First-principles data

We ran r2SCAN meta-GGA on the (10-1) facet of Ti2NbC2 in #15 (terminated by Ti2NbC2 over Ti2NbC2) and found that its surface formation energy is 2.02 J m-2.

When the (110) surface of Ag5InF8 in C2/m (ending in half a plane of Ag over Ag and F, from the bulk band edges) is calculated with r2SCAN meta-GGA, the E_vac − E_VBM is 6.67 eV.

We ran r2SCAN with HSE06 band edges on a gallium monovacancy in Rh2O3(II)-type gallium(III) oxide (at the defect's most favorable μ limit) (remark: further charges may be stable) and found that its formation energy with the Fermi level at midgap is 4.85 eV.

We ran r2SCAN meta-GGA on the (100) surface of La5Ge2C2 in Pbam (ending in La over La and GeC) and found that its tensile surface stress τ averaged over in-plane directions is 1.5 N/m.